{"formula": "Zn2SbBr", "sg": "R-3m", "xc": "r2SCAN", "density of states N(E) averaged over approximately EF ± 0.2 eV [states/eV per atom]": 0.238, "average band velocity magnitude at EF [10⁵ m/s]": 8.176}
{"formula": "AlB2-type TiB2", "sg": "P6/mmm", "case": "-3% biaxial strain in the (11-20) plane", "xc": "RPBE", "density of states N(E) averaged over approximately EF ± 0.2 eV [states/eV per atom]": 0.119, "ΔE vs. the undeformed cell [meV atom⁻¹]": 32.15, "average in-plane stress (tensile positive) [GPa]": -20.84}
{"formula": "Ge3C", "sg": "#115", "xc": "PBE", "remark": "doubtful", "density of states N(E) averaged over approximately EF ± 0.2 eV [states/eV per atom]": 0.101}
{"formula": "Al2SeTe2", "sg": "#166", "xc": "PBE+D3(BJ)", "density of states N(E) averaged over approximately EF ± 0.2 eV [states/eV per atom]": 0.284}
{"formula": "MnIn2TiO6", "sg": "#187", "case": "-3% [11-20] uniaxial strain, lateral dimensions fixed", "xc": "revPBE", "remark": "doubtful: the average over energy may be far from the value at the Fermi level itself, and can even change the other way", "density of states N(E) averaged over approximately EF ± 0.2 eV [states/eV per atom]": 0.311, "DOS spin polarization near EF [%]": 13.82}
{"formula": "AlBP2", "sg": "#51", "xc": "PW91", "density of states N(E) averaged over approximately EF ± 0.2 eV [states/eV per atom]": 0.035}
{"formula": "Sc2RuFeO6", "sg": "R3", "xc": "PBEsol", "density of states N(E) averaged over approximately EF ± 0.2 eV [states/eV per atom]": 0.596, "DOS spin polarization near EF [%]": 26.54, "maximum spin magnetic moment on a single atom [μB]": 3.540}
{"formula": "TaSSe", "sg": "#187", "case": "with the lattice vectors of MoSSe", "xc": "revTPSS", "density of states N(E) averaged over approximately EF ± 0.2 eV [states/eV per atom]": 0.912}
{"formula": "LaMnSi2", "sg": "#63", "case": "-1% isotropic strain within the (100) plane", "xc": "PBEsol", "density of states N(E) averaged over approximately EF ± 0.2 eV [states/eV per atom]": 0.452, "DOS spin polarization near EF [%]": -22.00, "maximum spin magnetic moment on a single atom [μB]": 1.819, "ΔE vs. the undeformed cell [meV atom⁻¹]": 2.340, "average in-plane stress (tensile positive) [GPa]": -2.020, "expt.": "unstrained LaMnSi2 (TbFeSi2 type, Cmcm): ordered moment = 2.07 μB (for Mn, neutron diffraction)"}
{"formula": "VRuO4", "sg": "#65", "xc": "PBE", "density of states N(E) averaged over approximately EF ± 0.2 eV [states/eV per atom]": 0.622}
{"formula": "Fe3Co", "sg": "#221", "xc": "AM05", "density of states N(E) averaged over approximately EF ± 0.2 eV [states/eV per atom]": 1.256, "DOS spin polarization near EF [%]": -71.00, "maximum spin magnetic moment on a single atom [μB]": 2.621}
{"formula": "GeSi3C3Sn", "sg": "Cm", "case": "+0.5% biaxial strain in the (100) plane", "xc": "r2SCAN", "density of states N(E) averaged over approximately EF ± 0.2 eV [states/eV per atom]": 0.076, "ΔE vs. the undeformed cell [meV atom⁻¹]": 0.748, "average in-plane stress (tensile positive) [GPa]": 1.847}
{"formula": "IrPt2NiSi4", "sg": "#6", "case": "-1.5% isotropic strain within the (001) plane", "xc": "PBEsol", "density of states N(E) averaged over approximately EF ± 0.2 eV [states/eV per atom]": 0.245, "ΔE vs. the undeformed cell [meV atom⁻¹]": 6.910, "average in-plane stress (tensile positive) [GPa]": -5.362}
{"formula": "Ru2SiO", "sg": "#187", "xc": "PBE", "density of states N(E) averaged over approximately EF ± 0.2 eV [states/eV per atom]": 0.946}
{"formula": "BaMn2SnO6", "sg": "#123", "case": "at a pressure of 6 GPa", "xc": "LDA", "density of states N(E) averaged over approximately EF ± 0.2 eV [states/eV per atom]": 0.268, "DOS spin polarization near EF [%]": 34.92, "maximum spin magnetic moment on a single atom [μB]": 2.661}
{"formula": "CeNi4Ge", "sg": "Cmmm", "xc": "rSCAN", "remark": "doubtful", "density of states N(E) averaged over approximately EF ± 0.2 eV [states/eV per atom]": 1.055}
{"formula": "t-PtBi2", "xc": "r2SCAN", "density of states N(E) averaged over approximately EF ± 0.2 eV [states/eV per atom]": 0.369}
{"formula": "Co2NiSi6", "sg": "#139", "case": "(110) biaxial strain, ε∥ = +1.6%, ε⊥ = 0", "xc": "PBEsol", "density of states N(E) averaged over approximately EF ± 0.2 eV [states/eV per atom]": 0.279}
{"formula": "TaNbRu2", "sg": "#123", "case": "-3.6% isotropic strain within the (001) plane", "xc": "LAK", "remark": "doubtful", "density of states N(E) averaged over approximately EF ± 0.2 eV [states/eV per atom]": 0.681, "ΔE vs. the undeformed cell [meV atom⁻¹]": 50.56}
{"formula": "AgInBi", "sg": "Imm2", "case": "+2% uniaxial strain along [010], other dimensions held", "xc": "PBE", "density of states N(E) averaged over approximately EF ± 0.2 eV [states/eV per atom]": 0.432, "average band velocity magnitude at EF [10⁵ m/s]": 9.366}
{"formula": "ZrCu", "sg": "#129", "xc": "PBE", "density of states N(E) averaged over approximately EF ± 0.2 eV [states/eV per atom]": 0.604, "average band velocity magnitude at EF [10⁵ m/s]": 4.819}
{"formula": "GeSiCSn", "sg": "#25", "case": "at a pressure of 16 GPa", "xc": "LDA", "density of states N(E) averaged over approximately EF ± 0.2 eV [states/eV per atom]": 0.233, "average band velocity magnitude at EF [10⁵ m/s]": 8.882}
{"formula": "Th2BiPTe2", "sg": "#115", "xc": "r2SCAN", "density of states N(E) averaged over approximately EF ± 0.2 eV [states/eV per atom]": 0.385}
{"formula": "Cs-I", "xc": "WC", "density of states N(E) averaged over approximately EF ± 0.2 eV [states/eV per atom]": 1.288, "average band velocity magnitude at EF [10⁵ m/s]": 5.574}